First-principles data

- Ba2PbB6O12 (R-3), strontium substituting for barium, site fraction 1/4: HSE (remark: doubtful: it includes the strain energy of another functional's geometry) ΔE_sub 0.2 eV
- Ti2Te3 (R-3), iodine substituting for tellurium, site fraction 1/18: GGA-PBEsol ΔE_sub 0.1 eV
- Nb2O2F3 (C2/c), sulfur substituting for oxygen, site fraction 1/8: MACE-MPA-0 (machine-learned potential) ΔE_sub 3.3 eV
- Bi2Se3O10 (C2/c), Au substituting for Se (4-fold site), 1 in 6: GGA-PBEsol ΔE_sub 5.8 eV
- Nb3GaC2 (P63/mmc), Pb substituting for Ga, 1 in 8: HSE ΔE_sub 1.4 eV
- Ag2TeS2Se (Cc), polonium substituting for tellurium, site fraction 1/8: r²SCAN ΔE_sub 0.0 eV
- AgInZrTe3 (P-1), P substituting for Te (3-fold site), 1 in 18: GGA-PBEsol (remark: doubtful) ΔE_sub 0.5 eV
- Nb3WAl2C2 (P3m1), phosphorus substituting for carbon (next to 6 Nb), site fraction 1/8: r²SCAN+SOC (remark: doubtful: it includes the strain energy of another functional's geometry) ΔE_sub 1.8 eV
- spinel Mg2GeO4, silicon substituting for germanium, site fraction 1/8: MS-B86bl (remark: doubtful: it includes the strain energy of another functional's geometry) ΔE_sub -2.8 eV
- Ca3Ni2Sn4 (C2/m), gallium substituting for tin (9-fold site), site fraction 1/16: PET-OMAD-S (machine-learned potential) ΔE_sub 0.2 eV
- Ta3NbV2C6 (P4mm), Hf substituting for V (site 1 of 2), 1 in 8: r²SCAN-L (remark: doubtful: it includes the strain energy of another functional's geometry) ΔE_sub -1.3 eV
- monoclinic LaTaO4, hafnium substituting for lanthanum, site fraction 1/4: r²SCAN+rVV10 ΔE_sub 2.2 eV
- HfTaSe (P4/nmm), tungsten substituting for tantalum, site fraction 1/8: rVV10 ΔE_sub 0.1 eV
- VCoGe (F-43m), As substituting for Ge, 1 in 8: r²SCAN ΔE_sub 0.1 eV
- HgZn5S4Te2 (R3), Cl substituting for S (site 1 of 2), 1 in 8: r²SCAN ΔE_sub 0.4 eV
- Ag2S (Cmcm), mercury substituting for silver (6-fold site), site fraction 1/16: r²SCAN ΔE_sub 0.9 eV